First-principles data

| compound | space group | theory | remark | energy of mixing from SrNa2S2 and SrNa2Se2 in the P-3m1 structure [meV/atom] |
|---|---|---|---|---|
| Sr2Na4SeS3 | Cm | LDA | doubtful: it includes the strain energy of another functional's geometry | 4.085 |